Calculated properties

Within PET-OMAD-S (machine-learned potential), ordered Ge$_{0.2}$Si$_{0.8}$C (R3m, no. 160) (remark: without LO-TO splitting) is found to have a highest-frequency Γ mode without LO–TO splitting of 897 1/cm.

CdZnSSe (Pmm2) (-1.6% uniaxial strain along [001]) was studied in Stillinger-Weber (force field) (remark: without LO-TO splitting), where its highest-frequency Γ mode without LO–TO splitting equals 430 1/cm.